We ran GGA-PBEsol on CuMo (space group P4/nmm) and found that its density is 9.687 g/cm³, its mean distance to the nearest neighbour is 2.551 Å, its lattice constant a is 3.158 Å, its lattice constant c is 5.481 Å and its mean distance from the Mo site to its 14 nearest neighbours is 2.807 Å.
When Na6S5O (space group P3) is calculated with GGA-PBEsol (remark: doubtful), the hole mass (harmonic mean over directions) is 2.311 m_e.
We ran r²SCAN on TaLaO4 (space group P2/c) (-0.5% [001] uniaxial strain) and found that its hole mass (harmonic mean over directions) is 1.863 m_e, its energy relative to the unstrained cell is 0.204 meV/atom and its uniaxial stress, positive in tension is -0.933 GPa.
When Fe4Cr (space group C2/m) is calculated with GGA-PBEsol, the lattice constant a is 11.55 Å, the lattice constant b is 3.958 Å, the lattice constant c is 2.419 Å, the density is 8.350 g/cm³, the mean distance to the nearest neighbour is 2.419 Å and the β of the conventional cell is 97.94 °.